formula  space group  system  functional  remark  result
tetragonal AgCd<sub>2</sub>AlO<sub>4</sub>  I-42m, No. 121  Cd-on-Al antisite defect  r²SCAN with HSE06 band edges  -  unpaired electrons (charge 0) 1; unpaired electrons (charge -1) 0.00
tetragonal Ag<sub>2</sub>ZnSiTe<sub>4</sub>  I-4, No. 82  vacancy on the Zn sublattice  r²SCAN+rVV10 with HSE06 band edges  further charges may be stable  unpaired electrons (charge -1) 1; unpaired electrons (charge -2) 0.00